compound, theory, remark, rate per path of the adatom exchange mechanism with a surface-layer atom at 25 °C [s⁻¹], rate per path of the adatom exchange mechanism with a surface-layer atom at 100 °C [s⁻¹], rate per path of the adatom exchange mechanism with a surface-layer atom at 250 °C [s⁻¹], rate per path of the adatom exchange mechanism with a surface-layer atom at 400 °C [s⁻¹]
"Ti/Cu(100) (single adatom, 1.5% biaxial tensile strain)", transition-state theory on r2SCAN+rVV10, "not checked against measurements; the prefactor is assumed, and may be tenfold off", 5.7, 1300, 670000, 2.1e+07